First-principles data

* a-InGaZnO4 (cooling rate 3 K/ps), O atom (bonded to 1 In and 2 Ga; to 2 In and 2 Ga without the defect; 3.87 Å from the defect) at interstitial H (charge -1; as a hydroxyl; nearest metals Ga at 2.4 Å, Ga at 2.4 Å, In at 2.6 Å, In at 2.7 Å and In at 2.9 Å): DFT-r2SCAN (remark: not checked against measurements; a learned potential made the glass; metals trap two of the electrons, and in HSE06 such forms are almost never as stable as charge +1; without the cell's charged background, about 0.2 eV higher per unit of positive charge; with the core hole its sign may differ) initial-state O 1s binding-energy shift (relative to its element's mean in the defect-free film) 0.05 eV, initial-state O 1s binding-energy shift (relative to the same atom without the defect) -0.05 eV